Calculated properties

crystal & space group & system & theory & result \\
\hline
Ba4MnSb3O12 & Im-3m & at 300 K & r²SCAN+U & frequency at 50% cumulative lattice thermal conductivity 61 cm⁻¹; frequency at 90% cumulative lattice thermal conductivity 203 cm⁻¹ \\
A-site-ordered perovskite YCu3Fe4O12 & - & temp. 300 K & r²SCAN+U & frequency at 50% cumulative lattice thermal conductivity 66 cm⁻¹; frequency at 90% cumulative lattice thermal conductivity 239 cm⁻¹ \\
Sm2Co(SO4)2(TeO3)2 & P-1 & at 300 K & r²SCAN+U & frequency at 50% cumulative lattice thermal conductivity 40 cm⁻¹; frequency at 90% cumulative lattice thermal conductivity 154 cm⁻¹ \\
Pt(NO3)2 (platinum(II) nitrate) & P21/c, No. 14 & temp. 300 K & r²SCAN+rVV10 & frequency at 90% cumulative lattice thermal conductivity 112 cm⁻¹ \\